DFT results

| Formula | Space group | Case | Theory | Calculated smallest direct gap [eV] | experimental value |
|---|---|---|---|---|---|
| trigonal ordered Ga$_{0.5}$Al$_{0.5}$As | P3m1, trigonal | - | r²SCAN0 | 2.471 | - |
| Y2InSbO7 | Ama2 | on the lattice of Y2InBiO7 | DD-r²SCANH+SOC | 5.306 | unstrained Y2InSbO7 (pyrochlore, Fd-3m): optical gap = 2.62 eV |
| orthorhombic ordered Sc$_{0.5}$Al$_{0.5}$N | Cmmm, orthorhombic | - | evGW0@r²SCAN | 2.364 | - |
| rhombohedral ordered Ga$_{0.8}$Al$_{0.2}$P$_{0.4}$As$_{0.6}$ | R3m, rhombohedral | - | r²SCAN+rVV10 | 1.472 | - |